DFT results

α-PbO2-type MnF2 was studied in r²SCAN+U, where its band-gap shift per unit pressure equals -5.1 meV/GPa, its calculated derivative of the band gap with respect to ln V equals 0.40 eV, its calculated logarithmic volume derivative of the minimum direct bandgap equals -0.14 eV, its fractional change in magnetic moment per fractional change in volume equals 0.05 and its bulk modulus equals 79.2 GPa. In experiments on MnF2 (rutile, P42/mnm), the bulk modulus is 87.99 GPa (298 K, adiabatic, Hill average from single-crystal elastic constants, resonance). La4Ni2N in #12 was studied in DFT (r2SCAN), where its average Bader charge of La equals 1.12 e, its average Bader charge of Ni equals -1.35 e and its average Bader charge of N equals -1.79 e. RhIr4 in #166 was studied in DFT (r2SCAN), where its volume equals 14.1 Å³/atom. EuGdMg2 in #123 was studied in DFT (r2SCAN), where its product of resistivity and electron mean free path along the least favourable axis equals 33.5 ×10⁻¹⁶ Ω m². Within DFT (r2SCAN), SrIrPdGa2 in #129 is found to have an interband ε2 at 0.5 eV of 85, an interband ε2 at 0.75 eV of 42, an interband ε2 at 1 eV of 33, an interband ε2 at 1.25 eV of 24, an interband ε2 at 1.5 eV of 22 and an interband ε2 at 2 eV of 15. Within r²SCAN+rVV10, Ge2Se3 in #166 is found to have a density of states at the Fermi energy of 0.44 per eV per atom. Ni12CuB5 in #71 was studied in DFT (r2SCAN), where its interband ε2 at 3 eV equals 10 and its interband ε2 at 5 eV equals 6.7. CoPO4 in #29 was studied in r²SCAN+U, where its conduction-band effective mass equals 12.00 m_0. Within r²SCAN+rVV10 shifted to the HSE06 gap, CsKTlBi in #216 is found to have a static refractive index n(0) of 3.77, an electronic part of the relative permittivity (εel) of 14.2, a refractive index at a wavelength of 589 nm of 3.64, a direct optical absorption onset E_onset at 1 μm⁻¹ of 1.12 eV, a calculated energy difference ΔE (absorption onset minus band gap) of 0.97 eV and a direct optical absorption onset E_onset at 10 μm⁻¹ of 1.22 eV. Y2SnBi in #63 was studied in r²SCAN+rVV10, where its bare plasma frequency ωpl equals 2.54 eV, its RMS Fermi velocity equals 4.47 ×10⁵ m/s, its bulk resistivity × electron mean free path equals 37.5 ×10⁻¹⁶ Ω m², its ωp,min equals 1.85 eV, its ωp,max equals 3.36 eV and its ρ0λ along the best axis equals 21.0 ×10⁻¹⁶ Ω m². Within DFT (r2SCAN), Ga2Sn in P63/mmc is found to have a volume of 21.1 Å³/atom. Within r²SCAN shifted to the HSE06 gap, BaTh(PO4)2 in #5 is found to have a refractive index (589 nm, nearly ⊥ bc plane) of 1.68, a refractive index n along [010] at λ = 589 nm of 1.72 and a refractive index n for 589 nm light polarised at 5° to the c axis of 1.73. La2Ag2O2TeSe in P4mm was studied in DFT (r2SCAN), where its conduction-band effective mass equals 0.33 m_0. Pd5Ga in Cmmm was studied in DFT (r2SCAN), where its ratio of absorption cross-section to particle volume for a small sphere suspended in water at wavelengths of 400 to 700 nm equals 18 μm²/μm³ and its ratio of absorption cross-section to particle volume for a small sphere suspended in water at wavelengths of 700 to 1350 nm equals 3.5 μm²/μm³. Cs4NpF10 in #87 was studied in r²SCAN shifted to the HSE06 gap, where its index of refraction at 589 nm for light polarized perpendicular to the c-axis equals 1.46 and its refractive index for 589 nm light polarised parallel to the c-axis equals 1.33. K2CeAg2Se4 in #12 was studied in r²SCAN+rVV10, where its splitting of the top two valence bands equals 0.40 eV.